First-principles data

Within r2SCAN, Na$_2$Pb$_2$S$_3$ (C2/m) (remark: doubtful) is found to have a reciprocal of the direction-averaged inverse hole effective mass of 0.467 mₑ.
Within r2SCAN+D3(BJ), a two-dimensional (2D) nanosheet of BiCuP$_2$Se$_6$ (R$\bar{3}$) (1-layer slab) is found to have a reciprocal of the direction-averaged inverse hole effective mass of 0.978 mₑ.